Calculated properties

HfIn2O7Si (010) surface [Cm], 8.8 Å thick by HISS -> computed minimum direct band gap 5.205 eV